{"compound": "(2×1) O overlayer of 0.5 ML coverage on Mo(110), O in threefold hollows", "system": "one impact of a neutral 15 eV Ar atom, incident along the normal, on a line that passes 0.97 Å from Mo 0.1 Å below the top and 1.70 Å from Mo at the top, slab at 0 K", "method": "r²SCAN molecular dynamics", "remark": "not checked against measurements; one trajectory, not a mean", "kinetic energy of the scattered Ar [eV]": 5.19, "percentage of initial kinetic energy retained by the reflected argon [%]": 34.6, "exit angle of the scattered Ar from the surface normal [°]": 26, "scattering angle θ of reflected argon (from the direction of incidence) [°]": 154}